Calculated properties

DFT-LDA predicts that Se1 Sn1 (P6₃mc) (remark: without LO-TO splitting) has a highest zone-center phonon of 208 cm-1.